Calculated properties

KLaHf2O6 [P4/mmm] was studied in GGA-PBE, where its E_form equals -3.2 eV/atom.

Within GGA-PBE, Au₄BaS₆ [R-3m, #166] (remark: doubtful) is found to have a density of states N(E) averaged over approximately EF ± 0.4 eV of 0.552 states/eV per atom.